Simulation summary

compound & space group & case & functional & remark & result \\
\hline
K2CaC2O6 & R-3m & -1% biaxial strain in the (0001) plane & GGA-PBE & doubtful & hole mass (harmonic mean over directions) 2.300 m_e \\
orthorhombic YIn2GaAs4 & #25 & - & r²SCAN & doubtful: it includes the strain energy of another functional's geometry & energy of formation -0.43 eV/atom \\